Task: estimate the r2SCAN result for inverse perovskite Ti₃InC.
Answer: lowest principal value of ρe-ph at 300 K from the r2SCAN functional 43.12 μΩ cm, r2SCAN electrical resistivity anisotropy ratio (max/min) 1.00, phonon-limited resistivity at 77 K from the Ziman formula (r2SCAN) 5.21 μΩ cm, r2SCAN phonon-limited TCR at 300 K 0.389 % per K, Drude mean free time of electrons at 300 K from the r2SCAN functional 13.7 fs and ħω_p (r²SCAN) 2.88 eV

Q: What does r2SCAN give for FeAl₆ (No. 63)?
A: The lowest principal value of ρe-ph at 300 K from the r2SCAN functional is 26.02 μΩ cm, the r2SCAN electrical resistivity anisotropy ratio (max/min) is 4.42, the phonon-limited resistivity at 77 K from the Ziman formula (r2SCAN) is 4.51 μΩ cm, the r2SCAN phonon-limited TCR at 300 K is 0.397 % per K, the Drude mean free time of electrons at 300 K from the r2SCAN functional is 11.3 fs and the ħω_p (r²SCAN) is 3.25 eV.

Task: estimate the r2SCAN result for Ti₆Ge₅ (No. 72).
Answer: lowest principal value of ρe-ph at 300 K from the r2SCAN functional 89.18 μΩ cm, r2SCAN electrical resistivity anisotropy ratio (max/min) 5.71, phonon-limited resistivity at 77 K from the Ziman formula (r2SCAN) 23.20 μΩ cm, r2SCAN phonon-limited TCR at 300 K 0.373 % per K, Drude mean free time of electrons at 300 K from the r2SCAN functional 6.7 fs and ħω_p (r²SCAN) 2.05 eV

Task: estimate the r2SCAN result for Ti₂SnC MAX phase (No. 194).
Answer: lowest principal value of ρe-ph at 300 K from the r2SCAN functional 11.19 μΩ cm, r2SCAN electrical resistivity anisotropy ratio (max/min) 2.49, phonon-limited resistivity at 77 K from the Ziman formula (r2SCAN) 1.40 μΩ cm, r2SCAN phonon-limited TCR at 300 K 0.419 % per K, Drude mean free time of electrons at 300 K from the r2SCAN functional 16.3 fs and ħω_p (r²SCAN) 4.63 eV